free-standing (011) slab of polar orthorhombic (Pca21) Hf0.5Zr0.5O2 with 8 cation layers, [001] polar axis, alternating Hf/Zr cation planes, OH⁻ adsorption on the positive face and H⁺ adsorption on the negative face, 3 of each per 75 Å² (1×2) cell; r2SCAN on r2SCAN+rVV10 geometries (remark: not checked against measurements); E_rel of the parent crystal (reference: bulk monoclinic P21/c) 54.6 meV per cation
C in place of N at the 180° domain wall on (21-30) in wurtzite AlN, an IDB* with a kink every 2½ cells, whose step moves those kinks, at -2% biaxial strain across the polar axis, charge -1, one defect per 81 Å² of wall; HSE06 on r2SCAN+rVV10 geometries (remark: not checked against measurements; uncorrected for its images' field, which can attract the wall); ΔE‡ of the domain-wall step through the defect, easier direction 1.093 eV; E_b (wall step through the defect, harder direction) 1.095 eV; overall DW propagation barrier across the defect site (easier direction) 1.366 eV; overall activation energy for the domain wall to cross the defect, harder direction 1.377 eV
reduced-density amorphous InGaZnO4 (ρ = 5.53 g cm⁻³), In atom (neighbours O at 2.08, 2.09, 2.12, 2.16 and 2.18 Å; nearest metal Zn at 2.94 Å; 5.31 Å from the defect) at an O vacancy (charge +1; the missing O was bonded to 3 In and 1 Zn; nearest metals In at 1.9 Å, Zn at 2.2 Å, In at 2.5 Å, In at 2.8 Å and In at 2.9 Å); LAK on r2SCAN geometries (remark: not checked against measurements; a learned potential made the glass; the isotropic part lacks core polarization; this form is never the stable one in HSE06); isotropic ¹¹⁵In HFCC 132 MHz; principal hyperfine parameter A_ii of ¹¹⁵In (smallest in magnitude) 128 MHz; ¹¹⁵In A-tensor principal value (middle by absolute value) 128 MHz; principal value of A(¹¹⁵In) with the largest magnitude 139 MHz
an isolated pair of neutral Fe and Xe atoms, lowest electronic state found, classical scattering by the repulsive part of the potential, by centre-of-mass energy; scalar-relativistic PBE0 (remark: not checked against measurements); MTCS at 100 eV 4.51 Å²; MTCS at 300 eV 2.81 Å²; MTCS at 1000 eV 1.52 Å²; MTCS at 3000 eV 0.799 Å²
gas-phase dissociative electron attachment e⁻ + SnEtCl3 → SnCl3⁻ + C2H5; PBE0-D3(BJ)//ωB97X-D3(BJ) (remark: not checked against measurements); thermodynamic energy threshold E_thr at 0 K -1.34 eV
coincidence interface of Ru(0001) with bcc Ta(110), CSL-type match of 6:5 surface cells, in-plane rotation 19.5°, Ta strain 0.2% and -1.8%; r²SCAN (remark: this method missed its lab check; an idealized interface); W_adh 5.22 J/m2
AlH(N,N′-dimethylacetamidinato) adsorbate on Al/Rh-terminated RhAl(110), Me-amd: N,N'-dimethylacetamidinate; RPBE//rev-vdW-DF2 (remark: the same calculation in rev-vdW-DF2 missed its lab check); formation energy w.r.t. Al(s) + CH4(g) + NH3(g) + H2(g) 2.78 eV
monoclinic P21/c Hf0.5Zr0.5O2 with 3.12% cation-site Zn doping and 1.56% of O sites vacant for charge compensation, ε_xx = ε_yy = +2% referred to the polar phase's (001) plane, this phase's own lowest-energy orientation, one SQS realization, Zr16Hf15ZnO63; r2SCAN+rVV10; average Born effective charge of Zn 2.44 e; average Born effective charge of Hf 5.16 e; average Born effective charge of Zr 5.23 e; average Born effective charge of O -2.60 e
an O vacancy holding two H in amorphous Ga-Zn oxide (Ga:Zn = 2:1), mean over sites; HSE06 + transition-state theory with r2SCAN prefactors (remark: a learned potential made the glass; not checked against measurements); log10 of the hop rate (s⁻¹) for the lowest-barrier H jump between metal atoms, charge state 0, 100 °C 2.1; log10 of the hop rate (s⁻¹) for the lowest-barrier H jump between metal atoms, charge state 0, 250 °C 5.3; log10 of the hop rate (s⁻¹) for the lowest-barrier H jump between metal atoms, charge state 0, 400 °C 7.0
Rh(CH2CHCH2)2 adsorbed on Rh(111) precovered with 5.7 CO per nm², 1.57 nm² cell; rev-vdW-DF2 (remark: this method missed its lab check on clean surfaces; the clean surface's cell may differ in width); ΔE_ads relative to the clean surface (positive = weaker adsorption) -0.18 eV
Al3Pd2 (#164), stoichiometric composition; r2SCAN + transition-state theory with r2SCAN vibrations (remark: this method missed its lab check on diffusion in compounds; a lower path may exist); activation energy for net-transport (non-tracer) diffusion of Al along the c axis at 300 °C 1.20 eV; log10 of the mass-transport (non-tracer) diffusion coefficient of Al along the c axis in cm²/s at 100 °C -17.4; log10 of the mass-transport (non-tracer) diffusion coefficient of Al along the c axis in cm²/s at 300 °C -11.8; log10 of the mass-transport (non-tracer) diffusion coefficient of Al along the c axis in cm²/s at 400 °C -10.2; D_0,c(Al), net-transport diffusivity, not tracer 0.06 cm²/s; activation volume for net-transport (non-tracer) diffusion of Al along the c axis -0.63 atomic volumes
elemental magnesium (Mg) (#194), growth-type intrinsic stacking fault (I1) on (0001); r²SCAN (remark: rough); normal displacement across the fault (positive for expansion) 0.01 Å